We ran SevenNet-l3i5 (machine-learned potential) on Sc2Cr2CSi2 [C2/m] (+1% uniaxial strain parallel to [001]) (remark: doubtful: it relaxed to a cell whose proportions differ from the given one's by over 8%) and found that its elastic strain energy is 0.471 meV atom⁻¹ and its uniaxial normal stress (compression negative) is 1.090 GPa. When Ba3As2Sb [P-62m] ((10-10)-plane biaxial strain: -3.6%, cell clamped out of plane) is calculated with r²SCAN, the mean in-plane normal stress in the tension-positive convention is -3.093 GPa.